DFT results

| compound | space group | lab value | theory | remark | B0 [GPa] |
|---|---|---|---|---|---|
| ordered Mg0.25Zn0.25Cd0.5O | Amm2 | - | SevenNet-l3i5 (machine-learned potential) | - | 107 |
| ordered TiSi0.5Ge0.5O4 | Immm | - | SevenNet-l3i5 (machine-learned potential) | - | 221 |
| InScO3 | R3c | - | r²SCAN | - | 182 |
| Mg2H4MoWO10 | P1 | - | MACE-MPA-0 (machine-learned potential) | - | 53 |
| Ti2Si3C5 | R3m | - | PET-MAD-S 1.6+D3(BJ) (machine-learned potential) | - | 189 |
| La2ScAlO6 | R-3 | - | SevenNet-l3i5 (machine-learned potential) | doubtful: the cell is unstable against strain in DFT | 167 |
| Mo2WO9 | P-3m1 | - | PET-OMAD-S (machine-learned potential) | - | 221 |
| ordered FeGe0.5Si0.5 | P21 | - | MACE-MPA-0 (machine-learned potential) | - | 155 |
| ScInGa2O6 | R3 | - | SevenNet-0 (machine-learned potential) | - | 161 |
| SrYTiB2O7 | R3 | - | SevenNet-0 (machine-learned potential) | - | 64 |
| GeCSi10 | Cm | - | GFN1-xTB (tight binding) | - | 87 |
| In3Ga2PAs4 | R3m | - | PET-OMat-S (machine-learned potential) | - | 52 |
| antiperovskite Sc3InC | - | - | SevenNet-l3i5 (machine-learned potential) | - | 88 |
| diamond-cubic Ge | Fd-3m | bulk modulus = 76.8 GPa | PET-OMAD-S (machine-learned potential) | - | 64 |
| ordered In0.5Ga0.5AlO3 | Cm | - | MACE-MPA-0 (machine-learned potential) | doubtful: it relaxed to a cell whose proportions differ from the given one's by over 8% | 148 |
| Sc4AlInN6 | Cm | - | PET-OMAD-S (machine-learned potential) | - | 202 |
| Ba2SiGe3 | Imm2 | - | PET-MAD-S 1.6 (machine-learned potential) | - | 42 |
| ordered K0.5Na0.5ZnF3 | Fm-3m | - | SevenNet-l3i5 (machine-learned potential) | - | 73 |
| SnSiGe4C6 | Cm | - | PET-OMAD-S (machine-learned potential) | - | 172 |
| ordered AlP0.4As0.6 | I-4m2 | - | PET-MAD-S 1.6+D3(BJ) (machine-learned potential) | - | 74 |
| InAlO3 | C2/m | - | MACE-MPA-0 (machine-learned potential) | - | 141 |
| Si3As4 | P-43m | - | PBE+D3(BJ) | - | 64 |
| ordered RuGe0.5Si0.5 | P21 | - | PET-OMAD-S (machine-learned potential) | - | 184 |
| Sn3Si2Ge | I-4m2 | - | GFN1-xTB (tight binding) | - | 66 |
| SrCaMg4 | P63mc | - | PET-MAD-S 1.6 (machine-learned potential) | - | 26 |
| ordered Mg0.6Zn0.4O | C2/m | - | SevenNet-0 (machine-learned potential) | - | 156 |
| V3TaNb2C6 | P-6 | - | PET-OMAD-S (machine-learned potential) | - | 256 |
| KLaC2O6 | Pmn21 | - | SevenNet-0 (machine-learned potential) | - | 41 |
| Ta3Nb4VC6N2 | Cm | - | MACE-MPA-0 (machine-learned potential) | - | 295 |
| ordered Cd0.25Hg0.75Te | Pm-3m | - | DFT-LDA | - | 65 |
| cubic barium zirconate | - | - | DFT-LDA | - | 175 |
| TiW2VO8 | Cm | - | PET-OMat-S (machine-learned potential) | - | 159 |